Calculated properties

[r2SCAN+rVV10] SrZrP2 (R-3m): bulk modulus = 83 GPa
[r2SCAN] Pd4InAs (Pmc21, #26): bulk modulus = 124 GPa